DFT results

When Pb4SSe2Te (F222) is calculated with HSE06, the median of the optical transition energies is 2.898 eV.
We ran PBEsol on orthorhombic In₄AlP₄Sb (Imm2, no. 44) (at 2 GPa) and found that its median of the optical transition energies is 3.883 eV.
We ran TM on tetragonal strontium zirconium titanium oxide (Sr₂ZrTiO₆) (P4/mmm, no. 123) and found that its median of the optical transition energies is 6.892 eV.
We ran PBEsol on ZnLuAlSe4 (I-4) (at 1 GPa) and found that its median of the optical transition energies is 4.673 eV.
When orthorhombic thallium niobium fluoride (TlNbF₈) (Amm2, no. 38) is calculated with SCAN, the median of the optical transition energies is 8.351 eV.
We ran PBEsol on Cu2ZnGeS4 (Ama2) (-3% biaxial strain in the (001) plane) and found that its median of the optical transition energies is 3.857 eV, its elastic strain energy is 10.93 meV/atom and its mean in-plane stress (negative in compression) is -3.188 GPa.
We ran r²SCAN on β-SrGeP₂O₈ (ε_biax = +2.4% in the (001) plane, all other strains zero) and found that its median of the optical transition energies is 12.70 eV, its elastic strain energy is 10.86 meV/atom and its mean in-plane stress (negative in compression) is 6.221 GPa.
When PbGe3Te4 (R3m) (at 3 GPa) is calculated with PBEsol, the median of the optical transition energies is 1.489 eV.
When Sn2WMoS8 (P3m1) is calculated with TASK (remark: doubtful: so small a gap may close between the k-points), the median of the optical transition energies is 4.849 eV.
When cubic BeZrIrAl intermetallic (F-43m, no. 216) is calculated with LAK, the median of the optical transition energies is 2.991 eV.
We ran rev-vdW-DF2 on monoclinic As₂SSe₂ (C2/m, no. 12) (at 2 GPa) and found that its median of the optical transition energies is 2.269 eV.
When SrAg2SnS3Se (P1) is calculated with optPBE-vdW, the median of the optical transition energies is 4.651 eV.